Simulation summary

formula  space group  system  functional  −eΔφ across the fault, going toward the cation face (φ = electrostatic potential) [eV]
silicon carbide  P63mc, hexagonal  stacking fault (3,2) on (0001), polytype 4H (Ramsdell), Zhdanov stacking sequence running towards the Si face  HSE06 on r2SCAN geometries  -0.064